At the PET-MAD-S 1.6 (machine-learned potential) level, ordered Mg0.5Cd0.5GeP2 (space group I-4) (remark: without LO-TO splitting) shows a highest phonon wavenumber at q = 0 (without LO–TO splitting) of 374 1/cm.